## Ag16GeSi7S24 [P1]
r2SCANh results
magnetic moment: 0.0 μB per atom